First-principles data

mBEEF predicts that hexagonal ordered Cu5Al0.5In0.5 (space group #189) (1:1 superlattice) has a near-Fermi-level density of states (DOS, window half-width ≈ 0.4 eV) of 0.271 states/eV per atom.
r²SCAN predicts that tetragonal Hf2AuIn (space group #139) has a near-Fermi-level density of states (DOS, window half-width ≈ 0.4 eV) of 0.792 states/eV per atom.
r²SCAN gives tetragonal RuNi (space group #129) a near-Fermi-level density of states (DOS, window half-width ≈ 0.4 eV) of 1.314 states/eV per atom.
GGA-PBEsol predicts that tetragonal Sc2NiPd (space group #123) (2:2 superlattice) has a near-Fermi-level density of states (DOS, window half-width ≈ 0.4 eV) of 0.691 states/eV per atom.